First-principles data

- Os₉Ir in R3m: r²SCAN net spin moment 0.0 Bohr magnetons per atom
- Y₃Mn₄ZnAl in C2/m: r2SCAN+rVV10 net spin moment 0.0 Bohr magnetons per atom
- CuS2 in Pnnm: GGA-PBE net spin moment 0.0 Bohr magnetons per atom
- PbSbO₂I in C2/m: vdW-DF-cx net spin moment 0.0 Bohr magnetons per atom
- NaLiBe3O4 in P-6m2: r2SCAN+rVV10 net spin moment 0.0 Bohr magnetons per atom
- PdPt₂Zn in Cmmm: r²SCAN net spin moment 0.0 Bohr magnetons per atom
- YPdIn in P6̄2m: r²SCAN net spin moment 0.0 Bohr magnetons per atom
- Rb₂SrWO₅ in Cmcm: GGA-PBEsol net spin moment 0.0 Bohr magnetons per atom
- Cs₂TiS₃ in Cmcm: r2SCANh net spin moment 0.0 Bohr magnetons per atom
- NaAg(CN)₂ in C2/m: r²SCAN net spin moment 0.0 Bohr magnetons per atom
- NaHfMnH6 in F-43m: GGA-PBE net spin moment 0.0 Bohr magnetons per atom
- KPbF₃ in R3c: PBE0 net spin moment 0.0 Bohr magnetons per atom
- SrCa2SnS4 in Pmn21: r²SCAN net spin moment 0.0 Bohr magnetons per atom
- Rb₂ZrSe₆ in P3: r2SCAN+rVV10 net spin moment 0.0 Bohr magnetons per atom
- BaMg2Bi2 in P-3m1: r2SCANh net spin moment 0.0 Bohr magnetons per atom
- LiBF₄ in I4₁/amd: PBE0 net spin moment 0.0 Bohr magnetons per atom
- SmBi₂ in Cmcm: r²SCAN (remark: 4f moments left out) net spin moment 0.0 Bohr magnetons per atom
- Li₂AlB in F4̄3m: GGA-PBE net spin moment 0.0 Bohr magnetons per atom
- Cs₃CuCoO₅ in P1̄: r²SCAN net spin moment 0.0 Bohr magnetons per atom
- Na₂ZnO₂ in Pbcn: r²SCAN net spin moment 0.0 Bohr magnetons per atom
- K₂CrCl₄ in Cmce: r2SCAN+U (remark: the magnetic order is undecided) net spin moment 0.6 Bohr magnetons per atom
- Ba3Rh(CN)3 in P63/m: r²SCAN net spin moment 0.0 Bohr magnetons per atom
- Sr₃Rh(CN)₃ in P6₃/m: r²SCAN net spin moment 0.0 Bohr magnetons per atom
- ZnCr₂TeSe₃ in R3̄m: GGA-PBEsol net spin moment 0.9 Bohr magnetons per atom